Calculated properties

According to GGA-PBEsol, Zn_Al (next to 3 As and 1 P) in Al2 As2 B1 P1 [P3m1] (1 out of 8) (remark: doubtful) has a ΔE_sub of 0.7 eV.
At the GAM level, neutral V_Ag (next to 2 Ag and 10 Pt) in intermetallic Pt13Ag3 [Amm2] (32-atom host supercell, Pt-rich regime) (remark: doubtful: it includes the strain energy of another functional's geometry) shows an energy of formation of 1.0 eV.
According to HSE, a neutral Mn-on-Te antisite (6-fold site) in BaCaMnTe3 [Cmcm] (36-atom cell) (remark: not the ground state) has an average outward displacement of the defect's nearest neighbors of 0.036 Å and a largest host-atom relaxation distance of 0.165 Å.
According to TM, a neutral Pd vacancy in PdCuAl2 [P4/mmm] (32-atom cell, from the pure elements) (remark: doubtful: it includes the strain energy of another functional's geometry) has an energy of formation of 2.0 eV.